Calculated properties

amorphous SiO2 surface with an OH density of 4.1 nm⁻², reaction O-H* + Hf(MeCp)2Me2 → O-Hf(MeCp)2Me* + CH4 (Hf(MeCp)2Me2 = dimethylbis(methylcyclopentadienyl)hafnium) at a full inhibitor layer of (dimethylamino)trimethylsilane (bound by SiMe3(NMe2) + H* → SiC3H9* + C2H7N; 2.8 per nm²), 1.45 nm² supercell, gas pressure 10 Pa by transition-state theory on optB88-vdW//r²SCAN+rVV10 (remark: not checked against measurements; a spectator ligand has slipped on or left its metal; from a constrained structure, not a true saddle; one patch of a glass that a learned potential made; the slab has a lower form; with estimated vibrations) -> log10 of the net rate per site in s⁻¹, ignoring competing reactions (150 °C) -20.4, log10 of the net rate per site in s⁻¹, ignoring competing reactions (250 °C) -17.0, log10 of the net rate per site in s⁻¹, ignoring competing reactions (350 °C) -14.6
pristine Cu(111), reaction Hf(NEtMe)4 → Hf(NEtMe)3* + NEtMe* (Hf(NEtMe)4 = tetrakis(ethylmethylamido)hafnium) at a full inhibitor layer of ethanol (bound by EtOH → C2H5O* + ½ H2; 4.7 per nm²), less one molecule per cell,, 1.48 nm² supercell, gas pressure 10 Pa by transition-state theory on r²SCAN+rVV10 (remark: not checked against measurements; a product has no bond to the surface, and might desorb; from a constrained structure, not a true saddle; includes a rearrangement of the surface; the inhibitors move aside, over an unknown barrier; the product can fall back, so it assumes a further step that takes 1 s; with estimated vibrations) -> log10 of the net rate per site in s⁻¹, ignoring competing reactions (150 °C) -3.0, log10 of the net rate per site in s⁻¹, ignoring competing reactions (250 °C) -5.3, log10 of the net rate per site in s⁻¹, ignoring competing reactions (350 °C) -7.1
clean TiN(100), reaction [C2H5S]* + MoO2Cl2 → Cl* + [C2H5S]MoO2Cl at a full inhibitor layer of ethanethiol (bound by EtSH → C2H5S* + ½ H2; 5.0 per nm²), 1.78 nm² supercell, gas pressure 10 Pa by transition-state theory on optB88-vdW//r²SCAN+rVV10 (remark: not checked against measurements; an upper limit; other bonds change too; with estimated vibrations) -> log10 of the net rate per site in s⁻¹, ignoring competing reactions (250 °C) 4.1, log10 of the net rate per site in s⁻¹, ignoring competing reactions (400 °C) 4.1, log10 of the net rate per site in s⁻¹, ignoring competing reactions (550 °C) 4.1
NH2/NH-terminated amorphous Si3N4 (4.3 NH2/nm², 4.3 NH/nm²), reaction [C5H7O2]* + HfCp2Me2 → Me* + [C5H7O2]Hf(C5H5)2Me (HfCp2Me2 = bis(cyclopentadienyl)dimethylhafnium) at a full inhibitor layer of acetylacetone (enol) (bound by Hacac + NH2* → C5H7O2* + NH3; 3.4 per nm²), 1.16 nm² supercell, gas pressure 10 Pa by transition-state theory on rev-vdW-DF2//r²SCAN+rVV10 (remark: not checked against measurements; from a constrained structure, not a true saddle; its edge-sharing tetrahedra may be unusually reactive; one patch of a glass that a learned potential made; the final products' energy is unknown; the slab has a lower form; with estimated vibrations) -> log10 of the net rate per site in s⁻¹, ignoring competing reactions (150 °C) -57.6, log10 of the net rate per site in s⁻¹, ignoring competing reactions (250 °C) -47.2, log10 of the net rate per site in s⁻¹, ignoring competing reactions (350 °C) -40.1
amorphous HfO2 surface with an OH density of 6.7 nm⁻², reaction O-H* + Hf(NMe2)4 → O-Hf(NMe2)3* + HNMe2 (Hf(NMe2)4 = tetrakis(dimethylamido)hafnium) at a full inhibitor layer of trimethoxy(propyl)silane (bound by Si(nPr)(OMe)3 + H* → SiC5H13O2* + CH4O; 2.5 per nm²), 1.19 nm² supercell, gas pressure 10 Pa by transition-state theory on rev-vdW-DF2//r²SCAN+rVV10 (remark: not checked against measurements; an unconfirmed saddle; one patch of a glass that a learned potential made; with estimated vibrations) -> log10 of the net rate per site in s⁻¹, ignoring competing reactions (150 °C) -32.4, log10 of the net rate per site in s⁻¹, ignoring competing reactions (250 °C) -27.2, log10 of the net rate per site in s⁻¹, ignoring competing reactions (350 °C) -23.7
bare W(110), reaction MoO2(acac)2 → MoO2(acac)* + acac* (MoO2(acac)2 = bis(acetylacetonato)dioxomolybdenum), 1.48 nm² cell, gas at 10 Pa by transition-state theory on r²SCAN+rVV10 (remark: this method missed its lab check on sticking probabilities; a higher saddle may lie on the way; other bonds change too; the adsorbed molecule has a nearly broken bond; the product can fall back, so it assumes a further step that takes 1 s; with estimated vibrations) -> log10 of the net rate per site in s⁻¹, ignoring competing reactions (150 °C) 1.5, log10 of the net rate per site in s⁻¹, ignoring competing reactions (250 °C) 0.9, log10 of the net rate per site in s⁻¹, ignoring competing reactions (350 °C) 0.5, log10 of the net rate per site in s⁻¹, ignoring competing reactions (450 °C) 0.2
clean NiAl(110), reaction HfCl4 → HfCl3* + Cl* at a full inhibitor layer of aniline (bound by aniline → C6H6N* + ½ H2; 4.3 per nm²), less one molecule per cell,, 0.92 nm² supercell, gas pressure 10 Pa by transition-state theory on r²SCAN+rVV10 (remark: not checked against measurements; from a constrained structure, not a true saddle; the product can fall back, so it assumes a further step that takes 1 s; the top may be a constrained point on the way into the layer; with estimated vibrations) -> log10 of the net rate per site in s⁻¹, ignoring competing reactions (150 °C) -5.7, log10 of the net rate per site in s⁻¹, ignoring competing reactions (250 °C) -7.0, log10 of the net rate per site in s⁻¹, ignoring competing reactions (350 °C) -7.9
amorphous Ta2O5 surface with an OH density of 4.7 nm⁻², reaction [C4H9S]* + MoCl5 → Cl* + [C4H9S]MoCl4 at a full inhibitor layer of butanethiol (bound by BuSH + OH* → C4H9S* + H2O; 3.1 per nm²), less one molecule per cell,, 1.27 nm² supercell, gas pressure 10 Pa by transition-state theory on optB88-vdW//r²SCAN+rVV10 (remark: not checked against measurements; one patch of a glass that a learned potential made; the slab has a lower form; with estimated vibrations) -> log10 of the net rate per site in s⁻¹, ignoring competing reactions (250 °C) 4.1, log10 of the net rate per site in s⁻¹, ignoring competing reactions (400 °C) 4.1, log10 of the net rate per site in s⁻¹, ignoring competing reactions (550 °C) 4.0